1. K3VS2Se2 (Cmm2, orthorhombic): HSE06 calculated band gap 2.83 eV
2. Hf2IrAl3 (R-3m): HSE06 (remark: doubtful: it includes the strain energy of another functional's geometry) formation energy -0.79 eV/atom
3. Ga2AlAs3 (P3m1): PBEsol lowest optical phonon at the zone centre (negative if imaginary) 37.59 cm⁻¹
4. KAgCu2Br4 (I222, orthorhombic): HSEsol calculated smallest direct gap 3.886 eV
5. In2Al4N3P3 (P3m1): r2SCAN (remark: without LO-TO splitting) highest zone-center phonon frequency 728 cm-1
6. K2TaRuO6 (Fm-3m, cubic): PBEsol (remark: doubtful) lowest optical phonon at the zone centre (negative if imaginary) 178.2 cm⁻¹
7. CaSe2 (C2/c), on the lattice of SrSe2: DD-r2SCANH+SOC calculated smallest direct gap 1.624 eV
8. Sr2SCl2 (R-3m, rhombohedral): r2SCAN+D3(BJ) (remark: without LO-TO splitting) highest zone-center phonon frequency 242 cm-1